Simulation summary

Within HISS, an O vacancy decorated with 2 Cl near the interface of amorphous SiO2 on amorphous InGaZnO4 (model no. 2) (1.2 Å into the a-InGaZnO4 from interface 1) (remark: one site in one model; the defect moves or rebonds away from this site; a nearby site is lower; a lower structure may be missing; includes a wider rearrangement of the stack; not checked against measurements) is found to have a passivation reaction energy (negative if exothermic) exchanging atoms with Cl2 molecules (Fermi level at mid-gap of amorphous InGaZnO4) of 0.09 eV and a passivation reaction energy (negative if exothermic) from 2 HCl, releasing H2 (Fermi level at mid-gap of amorphous InGaZnO4) of 2.13 eV.